Calculated properties

compound  symmetry  method  net magnetic moment μ [μB/atom]
Ga2Ni3Mn  P-3m1, no. 164  r2SCAN meta-GGA  0.00
CsCu2PuCl8  P-3m1  r2SCAN+rVV10  0.25